{"formula": "non-crystalline SiO2 with 4.1 surface OH groups per square nanometer", "case": "MoCl5 adsorbed on a full inhibitor layer of CF3COOH (bound by CF3COOH + OH* → C2O2F3* + H2O; 3.4 per nm²), less one molecule per cell,, 1.45 nm² cell", "xc": "transition-state theory on optB88-vdW//r²SCAN+rVV10", "remark": "not checked against measurements; one patch of a glass that a learned potential made; the slab has a lower form; with estimated vibrations", "Arrhenius activation energy of molecular desorption (400 °C) [eV]": 0.74, "log10 of the rate constant of molecular desorption in s⁻¹ (250 °C)": 9.4, "log10 of the rate constant of molecular desorption in s⁻¹ (400 °C)": 11.0, "log10 of the rate constant of molecular desorption in s⁻¹ (550 °C)": 12.0}
{"formula": "interstitial C solute at the (110) twin interface in NiSi with the MnP structure", "case": "1.47 solute atoms per nm²", "xc": "LAK + Landauer transport", "remark": "the same calculation in r2SCAN missed its lab check on pure metals' clean boundaries", "specific resistance added to the clean boundary's [fΩ m²]": 0.46, "specific resistance [fΩ m²]": 1.64, "mean electron reflection probability [%]": 49.6, "Landauer conductance per area [×10¹⁵ S/m²]": 0.3019}
{"formula": "restructured model of amorphous Si3N4 containing NH2 and NH", "case": "recoil ejection of NH2 from the surface, kick along the outward normal to the group NH2 as a whole, which has 1 N-Si bond to the surface and whose N lies 0.75 Å below the highest atom, 1.16 nm² cell at 0 K, one trajectory after a recoil of 6.206 eV", "xc": "r²SCAN molecular dynamics", "remark": "a learned potential made the glass", "gain in potential energy (at 6.34 fs) [eV]": 1.63, "gain in potential energy (at 15.1 fs) [eV]": 3.37, "gain in potential energy (at 25.6 fs) [eV]": 4.55, "gain in potential energy (at 42.1 fs) [eV]": 5.10, "gain in potential energy (at 61.12 fs) [eV]": 5.32}
{"formula": "Y in place of Hf paired with a vacancy of O at the 180° domain wall on (010) in polar orthorhombic (Pca21) Hf0.5Zr0.5O2", "case": "with the tetragonal pattern kept and the polar layers in register, cations ordered in planes that alternate along c, charge +1, defect at (0, 0, 0) and (0.25, -0.25, 0.25) of the non-polar parent's cell, 3-fold O site, one defect per 53 Å² of wall, wall moving with oxygen staying in its cation tetrahedron", "xc": "r²SCAN+rVV10", "remark": "not checked against measurements; the wall slides freely from some places; a well on the path isn't counted; uncorrected for its images' field, which can attract the wall", "highest overall climb for the wall to pass the defect (easier direction) [eV]": 0.641, "highest overall climb for the wall to pass the defect (harder direction) [eV]": 0.723}
{"formula": "a-GaZnO (Ga:Zn = 5:1)", "case": "O atom (bonded to 1 Ga and 3 Zn; 2.28 Å from the defect) at interstitial H (charge +1; as a hydroxyl; nearest metals Ga at 2.5 Å, Ga at 2.5 Å, Zn at 2.5 Å, Zn at 2.5 Å and Ga at 2.6 Å)", "xc": "r²SCAN", "remark": "not checked against measurements; a learned potential made the glass; includes a lasting rearrangement of the glass; without the cell's charged background, about 0.2 eV higher per unit of positive charge; with the core hole its sign may differ", "initial-state O 1s binding-energy shift (relative to its element's mean in the defect-free film) [eV]": 0.14, "initial-state O 1s binding-energy shift (relative to the same atom without the defect) [eV]": 0.05}
{"formula": "gas-phase reaction Si(CH3)3(N(CH3)2) + Si(OCH3)(OSiH3)3 → Si(CH3)3(OCH3) + Si(OSiH3)3(N(CH3)2)", "case": "second reactant: a molecular model of a methoxy group; surface modeled: silica", "xc": "r²SCAN-D4//ωB97X-D3(BJ)", "remark": "not checked against measurements", "reaction enthalpy at 298 K [kJ/mol]": -5.9}
{"formula": "Al(iPr-amd)(C2H5)* → Al(C2H5)* + iPr-amd* on Al/Ni-terminated NiAl(110)", "case": "iPr-amd: N,N'-diisopropylacetamidinate", "xc": "harmonic transition-state theory on rev-vdW-DF2", "remark": "this method missed its lab check on barriers", "log10 of the forward rate constant in s⁻¹ (200 °C)": 1.4, "log10 of the forward rate constant in s⁻¹ (300 °C)": 3.4, "log10 of the forward rate constant in s⁻¹ (400 °C)": 4.8, "log10 of the backward rate constant in s⁻¹ (300 °C, per site at unit coverages)": 6.0}
{"formula": "gas-phase reaction SiBr2(CH3)2 → SiBr2CH3 + CH3", "xc": "a collision-limit estimate on ωB97M(2)//PBE0-D3(BJ) with Lindemann falloff", "remark": "not checked against measurements", "log10 of an upper bound on the rate constant in s⁻¹ (300 °C, in 100 Pa of N2)": -16.6}
{"formula": "bare TiN(100)", "case": "reaction [C4H7O]* + Mo(NtBu)2(NMe2)2 → NMe2* + [C4H7O]Mo(NtBu)2(NMe2)* (Mo(NtBu)2(NMe2)2 = bis(tert-butylimido)bis(dimethylamido)molybdenum) at a full inhibitor layer of butanal (bound by butanal → C4H7O* + ½ H2; 5.6 per nm²), 1.78 nm² cell", "xc": "r²SCAN+rVV10", "remark": "not checked against measurements; from a constrained structure, not a true saddle", "transition-state energy (relative to the separated reactants) [eV]": 5.05}
{"formula": "fifth intermediate in the aqueous cleavage of the Si-N bond of Si(NH2)F2-N(SiH3)2 (a cluster model of silicon nitride) by water (helped by H3PO4)", "case": "3 further explicit waters, etchant at 1 mol/L, associative path; at this point: adduct", "xc": "ωB97M-V/SMD//B3LYP-D4", "Si-N Wiberg bond order (bond to the leaving group)": 0.48, "intrinsic atomic orbital charge on the central Si [e]": 1.93, "intrinsic atomic orbital charge on the leaving N [e]": -1.10, "Si-O Wiberg bond order (new bond)": 0.83}
{"formula": "Rh(111) + 1.0 Br nm⁻² (terrace)", "case": "etch step *RhBr2 + *Br → RhBr3(g) (the Rh is an adatom, and takes Br from the terrace), 0.99 nm² cell", "xc": "transition-state theory on RPBE//r²SCAN+rVV10", "remark": "not checked against measurements; a higher saddle may lie on the way; its electronic state is in doubt; r2SCAN+rVV10's magnetism here may be an artefact; the products lie above the transition state", "log10 of the rate constant of crossing the barrier in s⁻¹ (25 °C)": 7.6, "log10 of the rate constant of crossing the barrier in s⁻¹ (250 °C)": 9.8, "log10 of the rate constant of crossing the barrier in s⁻¹ (600 °C)": 11.0}
{"formula": "amorphous In-Ga-Zn oxide (In:Ga:Zn = 1:2:1)", "case": "O atom (neighbours Ga at 1.83 Å (which has 4 O), Ga at 1.90 Å (4 O), Zn at 2.08 Å (4 O); 2.48 Å from the defect) at an O vacancy (charge +2; the missing O was bonded to 1 In, 2 Ga and 1 Zn; nearest metals Ga at 2.4 Å, Zn at 2.5 Å, In at 2.5 Å, Ga at 2.8 Å and Ga at 3.6 Å)", "xc": "LAK ΔSCF on r²SCAN geometries", "remark": "not checked against measurements; a learned potential made the glass; without the cell's charged background, about 0.2 eV higher per unit of positive charge", "core-level O 1s binding-energy shift (relative to its element's mean in the defect-free film) [eV]": 0.45}
{"formula": "O interstitial at the 48.9° asymmetric Σ51 (1 -4 0)/(-10 -2 7) grain boundary in bcc Mo", "case": "site ranked 1 of 121 from the most stable by a learned potential, 0.81 solute atoms per nm²", "xc": "RPBE", "remark": "not checked against measurements", "segregation energy from its most stable site in bulk Mo (negative if bound) [eV]": -2.75}
{"formula": "Ru", "sg": "P6_3/mmc, no. 194", "case": "under a constant hydrostatic pressure of 8 GPa, in tension along [2-1-10], other stresses relaxed, stress and strain counted from the hydrostatic state", "xc": "r²SCAN", "transverse strain (perpendicular to the load and to [0001], at 1% tensile strain) [%]": -0.3, "transverse strain (perpendicular to the load and to [0001], at 2.5% tensile strain) [%]": -0.7, "transverse strain (perpendicular to the load and to [0001], at 5% tensile strain) [%]": -1.3, "transverse strain (perpendicular to the load and to [0001], at 7.5% tensile strain) [%]": -2.0, "transverse strain (perpendicular to the load and to [0001], at 10% tensile strain) [%]": -2.8, "transverse strain (perpendicular to the load and to [0001], at 12.5% tensile strain) [%]": -3.6}
{"formula": "adsorbate-free Ir(111)", "case": "P atom (bonded to 3 H, and to Ir of the surface) of intact adsorbed PH3, coverage 0.98 per nm²", "xc": "r²SCAN ΔSCF on r²SCAN+rVV10 geometries", "remark": "not checked against measurements; at best metastable, as a reacted form is lower", "core-level P 2p3/2 binding-energy shift (relative to P bonded to 3 H in gaseous PH3, after adding the adsorbate-free surface's work function) [eV]": -0.62, "initial-state part of the P 2p3/2 shift (relative to P bonded to 3 H in gaseous PH3, after adding the adsorbate-free surface's work function) [eV]": 2.53, "final-state (screening) part of the P 2p3/2 shift (relative to P bonded to 3 H in gaseous PH3, after adding the adsorbate-free surface's work function) [eV]": -3.15}
{"formula": "H/4H-SiC(0001) at a coverage of one H on every surface Si site", "case": "etch step (*C)3SiH + H2O(g) + H2O(g) → (*C)3Si(OH) + H2(g) + H2O(g) (H2O replacing H, with a second H2O as the proton's relay), 0.98 nm² cell", "xc": "r²SCAN+rVV10", "remark": "on the hexagonally stacked one of this polytype's two terraces", "Si-O distance at the transition state (a bond that the reaction forms) [Å]": 1.76, "O-H distance at the transition state (a bond that the reaction forms) [Å]": 1.15, "H-H distance at the transition state (a bond that the reaction forms) [Å]": 1.17, "O-H distance at the transition state (a bond that the reaction breaks, shorter of two) [Å]": 1.09, "O-H distance at the transition state (a bond that the reaction breaks, longer of two) [Å]": 1.27, "Si-H distance at the transition state (a bond that the reaction breaks) [Å]": 1.77}
{"formula": "gaseous AlF2Br", "case": "name: bromodifluoroaluminium", "xc": "PBE0-D3(BJ)//ωB97X-D3(BJ)", "remark": "not checked against measurements", "vertical electron affinity [eV]": 0.32, "adiabatic electron affinity [eV]": 1.29, "anion vertical detachment energy [eV]": 2.50}
{"formula": "hydroxylated α-phase Al2O3(0001) with 15.3 bridging OH per nm², after adsorbing 4.4 HF per nm²", "case": "1.37 nm² cell", "xc": "HSE06//r²SCAN+rVV10", "remark": "a rebuilt layer, which a real surface needn't reach", "highest occupied level of the slab's upper half (relative to vacuum) [eV]": -7.89, "lowest unoccupied level of the slab's upper half (relative to vacuum) [eV]": -1.05}
{"formula": "amorphous InGaZnO4", "case": "O atom (bonded to 2 Ga and 1 Zn; 2.84 Å from the defect) at an O vacancy (charge +2; the missing O was bonded to 1 In, 1 Ga and 1 Zn; nearest metals In at 1.7 Å, Zn at 2.1 Å, Zn at 3.0 Å, Ga at 3.1 Å and Ga at 3.4 Å)", "xc": "LAK on r²SCAN geometries", "remark": "such values missed their lab check; a learned potential made the glass; includes a lasting rearrangement of the glass; the sign means little, as η is near 1", "quadrupole coupling C_Q of ¹⁷O [MHz]": -4.05}
{"formula": "protolytic elimination of HCl from MoOCl4 + HCOOH to form MoO(HCOO)Cl3 in the gas phase", "xc": "PBE0-D3(BJ)//ωB97X-D3(BJ)", "remark": "the same calculation in ωB97M-V missed its lab check on activation energies; the saddle lies below the separated products", "activation enthalpy at 298 K (from separated reactants, singlet path) [kJ/mol]": -2.8}
{"formula": "diamond cubic Si", "sg": "Fd-3m, no. 227", "case": "ruthenium interstitial, charge 0, spin 1, about Td symmetry, nucleus: Si with 4 Si at 2.35 to 2.36 Å, 4.52 Å from the atom with the most spin, mean of 12 alike", "xc": "r²SCAN on HSE06 geometries", "net spin on the atom (in its Voronoi cell) [electrons]": 0.015}
{"formula": "gas-phase dissociation SiMe3(NH2) → SiMe2(NH2) + CH3", "xc": "r²SCAN-D4//ωB97X-D3(BJ)", "remark": "not checked against measurements", "bond dissociation energy at 0 K [eV]": 3.56}
{"formula": "β-ZrSi", "sg": "Cmcm, no. 63", "xc": "r²SCAN+rVV10//rev-vdW-DF2", "remark": "not checked against measurements", "harmonic free energy of formation at 200 °C [eV/atom]": -0.986, "harmonic free energy of formation at 300 °C [eV/atom]": -0.980, "harmonic free energy of formation at 400 °C [eV/atom]": -0.974}
{"formula": "BN", "sg": "F-43m", "case": "P on B's site, neutral", "xc": "r²SCAN", "distance from P to B (the nearest B) [Å]": 1.88, "stretching force constant between P and B (the nearest B) [eV/Å²]": 15.7}